unimolecular decomposition of CF3CHFCHF2(g) to CF3CHFCHF(g) and F(g), parent molecule: 1,1,1,2,3,3-hexafluoropropane by r2SCAN-D4//ωB97X-D3(BJ) (remark: not checked against measurements) → bond dissociation energy at 0 K 4.81 eV
pristine Cu(111), inhibitor layer of butylamine (bound by BuNH2 → C4H10N* + ½ H2), supercell area of 1.48 nm² by rev-vdW-DF2//r2SCAN+rVV10 (remark: r2SCAN+rVV10 missed its lab check on layers' densities and losses) → reaction energy per molecule for raising the grafting density from 0 to 0.7 nm⁻² -0.15 eV, reaction energy per molecule for raising the grafting density from 0.7 to 1.3 nm⁻² -0.19 eV, reaction energy per molecule for raising the grafting density from 1.3 to 2 nm⁻² -0.34 eV, reaction energy per molecule for raising the grafting density from 2 to 2.7 nm⁻² -0.26 eV, reaction energy per molecule for raising the grafting density from 2.7 to 3.4 nm⁻² -0.16 eV, reaction energy per molecule for raising the grafting density from 3.4 to 4 nm⁻² -0.27 eV
pristine Ru(0001), tetrakis(tert-butoxo)hafnium adsorbed on a full inhibitor layer of acetic acid (bound by AcOH → C2H3O2* + ½ H2; 7.6 per nm²), supercell area of 1.57 nm² by transition-state theory on optB88-vdW//r2SCAN+rVV10 (remark: not checked against measurements; with estimated vibrations) → decadic logarithm of the molecular desorption rate constant in s⁻¹ at 150 °C 10.1, decadic logarithm of the molecular desorption rate constant in s⁻¹ at 250 °C 12.1
gas-phase dissociative ionization e⁻ + Mo(vinyl)F5 → Mo(vinyl)F4⁺ + F + 2 e⁻ by r2SCAN-D4//ωB97X-D3(BJ) (remark: not checked against measurements) → thermochemical threshold at 0 K 12.31 eV
glassy InGaZnO4, Zn atom (neighbours O at 1.93, 1.93, 1.96 and 2.12 Å; nearest metal Zn at 2.94 Å; 3.39 Å from the defect) at an O vacancy (charge +2; the missing O was bonded to 2 In and 1 Zn; nearest metals Zn at 2.0 Å, In at 2.1 Å, In at 2.3 Å, Zn at 2.7 Å and Zn at 3.1 Å) by LAK on r2SCAN geometries (remark: such values missed their lab check; a learned potential made the glass; the sign means little, as η is near 1) → QCC C_Q for Zn-67 19.7 MHz, EFG asymmetry parameter η 0.91
a-Ga-Zn-O (cation ratio Ga:Zn = 1:1), O atom (bonded to 2 Ga and 1 Zn; 2.93 Å from the defect) at an O vacancy holding one H (charge -1; as H on metal; the missing O was bonded to 2 Ga and 1 Zn; nearest metals Ga at 1.9 Å, Zn at 1.9 Å, Ga at 2.4 Å, Zn at 3.2 Å and Ga at 3.3 Å) by HSE06 on r2SCAN geometries (remark: such values missed their lab check; a learned potential made the glass; metals trap two of the electrons, and in HSE06 such forms are almost never as stable as charge +1) → ¹⁷O quadrupole coupling C_Q (eQV_zz/h) 3.94 MHz
gas-phase reaction Li(dmp) → Li + dmp, dmp: 3-dimethylaminopropyl by PBE0-D3(BJ) (remark: not checked against measurements) → bond strength as the dissociation enthalpy at T = 298 K 222.5 kJ mol⁻¹, molar reaction entropy Δ_rS_m at 298 K and 1 bar 139 J/(mol K)
N_O in amorphous In-Ga oxide (In:Ga = 1:1) by DD-PBE0 (remark: a learned potential made the glass; not checked against measurements, and a related check on crystals missed) → spread (1σ) of the +1/-1 defect transition level over sites 0.36 eV, standard deviation across defect sites of the +1/-1 thermodynamic transition level measured from the valence band edge 0.38 eV